SiH(SiH3)2-H + F⁻ (aqueous Si-H cleavage, Si cluster model), 6 additional explicit water molecules, 1 M etchant, associative mechanism | ωB97M-V/SMD//B3LYP-D4 (remark: this method missed its lab check; the change with temperature is unreliable) | Gibbs free energy barrier at 80 °C (largest rise from the reactants or any preceding minimum): 116.7 kJ/mol | base-10 logarithm of the per-bond Eyring rate in s⁻¹ at 80 °C and an etchant concentration of 1 mol L⁻¹: -4.4
the aqueous cleavage of the Si-Si bond of Si(SiH3)(OH)2-SiH3 (a cluster model of silicon) by F⁻, 2 further explicit waters, etchant at 1 mol/L, associative path | ωB97M-V/SMD//B3LYP-D4 (remark: this method missed its lab check; the change with temperature is unreliable) | Gibbs free energy barrier at 80 °C (largest rise from the reactants or any preceding minimum): 38.2 kJ/mol | base-10 logarithm of the per-bond Eyring rate in s⁻¹ at 80 °C and an etchant concentration of 1 mol L⁻¹: 7.2
OH⁻-induced splitting of the Si–N bond of the water-solvated silicon nitride cluster SiF3-NHSiH3, etchant 1 mol dm⁻³, 1 additional explicit solvent water, associative mechanism | ωB97M-V/SMD//B3LYP-D4 (remark: this method missed its lab check; the change with temperature is unreliable; with so few waters the barrier may be far off; ωB97M-V's Si-N barriers are far below those from measured etch rates) | Gibbs free energy barrier at 80 °C (largest rise from the reactants or any preceding minimum): 76.4 kJ/mol | base-10 logarithm of the per-bond Eyring rate in s⁻¹ at 80 °C and an etchant concentration of 1 mol L⁻¹: 1.6
reaction of H3O⁺(aq) with the TiO2 model cluster TiF3-OTi(OH)3 that hydrolyzes the Ti–O bond, 3 additional explicit water molecules, 1 M etchant, hydrolysis | ωB97M-V/SMD//B3LYP-D4 (remark: this method missed its lab check; the change with temperature is unreliable; the metal has fewer neighbors than in many solids, so may react far more easily than its film; the metal may hold too few waters; ωB97M-V's barriers on metals are below measured ones; forms with a further bridge, which can be much lower, were left out) | Gibbs free energy barrier at 80 °C (largest rise from the reactants or any preceding minimum): 53.3 kJ/mol | base-10 logarithm of the per-bond Eyring rate in s⁻¹ at 80 °C and an etchant concentration of 1 mol L⁻¹: 5.0 | Gibbs free energy barrier at 160 °C (largest rise from the reactants or any preceding minimum): 53.7 kJ/mol | base-10 logarithm of the per-bond Eyring rate in s⁻¹ at 160 °C and an etchant concentration of 1 mol L⁻¹: 6.5
HF2⁻-mediated Ga–N bond scission in the GaN model cluster Ga(OH)F(H2O)-NHGa(OH)2(H2O) in water, 3 additional explicit water molecules, 1 M etchant, pathway in which the metal first binds the incoming group | ωB97M-V/SMD//B3LYP-D4 (remark: this method missed its lab check; the change with temperature is unreliable; the metal has fewer neighbors than in many solids, so may react far more easily than its film; the metal may hold too few waters; ωB97M-V's barriers on metals are below measured ones; forms with a further bridge, which can be much lower, were left out) | Gibbs free energy barrier at 80 °C (largest rise from the reactants or any preceding minimum): 67.6 kJ/mol | base-10 logarithm of the per-bond Eyring rate in s⁻¹ at 80 °C and an etchant concentration of 1 mol L⁻¹: 2.9
the aqueous cleavage of the Ti-O bond of Ti(OSiH3)2(OH)-OSiH3 (a cluster model of a silicate of Ti) by HF with H3O⁺, 3 further explicit waters, etchant at 1 mol/L, its parts already together, a path on which the metal first binds the new group | ωB97M-V/SMD//B3LYP-D4 (remark: this method missed its lab check; the change with temperature is unreliable; the metal has fewer neighbors than in many solids, so may react far more easily than its film; the metal may hold too few waters; ωB97M-V's barriers on metals are below measured ones; forms with a further bridge, which can be much lower, were left out) | Gibbs free energy barrier at 80 °C (largest rise from the reactants or any preceding minimum): 38.0 kJ/mol | log₁₀(k_TST/s⁻¹) per bond (80 °C, [preassociated etchant] = 1 M): 7.2
hydrolytic cleavage of the silicon–oxygen bond of the SiO2 model compound SiF3-OSi(OH)3 by H2O in an aqueous medium, in neat water with 2 additional explicit waters, associative route | ωB97M-V/SMD//B3LYP-D4 (remark: this method missed its lab check; the change with temperature is unreliable) | Gibbs free energy barrier at 80 °C (largest rise from the reactants or any preceding minimum): 44.9 kJ/mol | common logarithm of the transition-state theory (TST) rate per bond per second in pure water at 80 °C: 6.2 | Gibbs free energy barrier at 160 °C (largest rise from the reactants or any preceding minimum): 60.3 kJ/mol | common logarithm of the transition-state theory (TST) rate per bond per second in pure water at 160 °C: 5.7
NH2O⁻ etching of the Si–Sb bond of SiH2(OH)–SbH2 in water, a cluster representation of antimony-doped silicon, 3 additional explicit water molecules, 1 M etchant, associative mechanism | ωB97M-V/SMD//B3LYP-D4 (remark: this method missed its lab check; the change with temperature is unreliable) | Gibbs free energy barrier at 80 °C (largest rise from the reactants or any preceding minimum): 37.2 kJ/mol | base-10 logarithm of the per-bond Eyring rate in s⁻¹ at 80 °C and an etchant concentration of 1 mol L⁻¹: 7.4